DFT results

compound  space group  theory  result
Zr3Ni8Pt  R3m  r²SCAN  Ni–Ni nearest-neighbor distance 2.37 angstrom; closest Zr–Ni contact distance 2.69 angstrom; closest Ni–Pt contact distance 2.77 angstrom
Cs$_{5}$AlH$_{8}$  I-4, tetragonal  r²SCAN+rVV10  calculated bandgap 2.80 eV